1. Ag2SnAsTe4 in P2/m: r2SCAN+rVV10 states at Fermi level with spin-orbit coupling 0.21 per eV per atom
2. MoFeSn in F-43m: r2SCAN bulk over shear modulus 2.95, longitudinal sound speed 5.51 km/s, transverse sound speed 2.66 km/s, mean sound speed 2.99 km/s, Debye temperature 349 K, minimum lattice thermal conductivity 0.92 W/(m K)
3. Y6AsP2S3 in C2/m: r2SCAN permittivity at 633 nm (ε1) 1.6, permittivity at 633 nm (ε2) 0.72
4. HfTaIr in Pmmn: r2SCAN interband ε2 (0.5 eV) 72, interband ε2 (0.75 eV) 56, interband ε2 (1 eV) 42, interband ε2 (1.25 eV) 41, interband ε2 (1.5 eV) 31, interband ε2 (2 eV) 21